First-principles data

With r²SCANh+SOC, we obtain for TiGeO4 (#119) a theoretical band gap of 3.70 eV.
With DFT (PBEsol), we obtain for InNaCl4 (#82) a theoretical band gap of 3.70 eV.
Calculations on ZnMgTlBO3Br2 (#146) with r2SCAN meta-GGA yield a theoretical band gap of 3.80 eV.
With GAM, we obtain for BiSnCu (#216) a theoretical band gap of 0.00 eV.
With HISS, we obtain for SnSb2Te4 (#166) (+2.4% (0001) biaxial strain) a theoretical band gap of 0.52 eV.
Experiment gives GaTe (C2/m) a band gap of 1.66 eV (layered, 300 K). With HISS+SOC, we obtain for monoclinic GaTe a theoretical band gap of 1.85 eV.
With r2SCAN meta-GGA, we obtain for TaGeP (#129) a theoretical band gap of 0.00 eV.
Calculations on HfZrMoNi (P4mm) with HSE06 hybrid DFT yield a theoretical band gap of 0.00 eV.
In the lab, unstrained Ag2BaSiSe4 (tetragonal, I-42m) shows a band gap of 1.83 eV. Calculations on Ag2BaSiSe4 (#121) (+1.5% (001) biaxial strain) with DFT-LDA yield a theoretical band gap of 0.00 eV.
With r2SCAN meta-GGA, we obtain for LiCsSe (#187) a theoretical band gap of 2.52 eV.
With GW (G₀W₀@HSE06), we obtain for ScFeF6 (#148) a theoretical band gap of 8.80 eV.
With r²SCAN+rVV10, we obtain for PbCdSe2 (P3m1) a theoretical band gap of 1.06 eV.
Calculations on Nb2Ru (I4/mmm) with HSEsol yield a theoretical band gap of 0.00 eV.
Calculations on InWTi2 (#123) (under uniaxial strain of +1% in the [110] direction) with HSE03+SOC yield a theoretical band gap of 0.00 eV.
With r2SCAN meta-GGA, we obtain for Zn2LiAu3 (#123) a theoretical band gap of 0.00 eV.
Calculations on WV3Si2 (#42) (with the lattice vectors of Ta3WSi2) with DFT-LDA yield a theoretical band gap of 0.00 eV.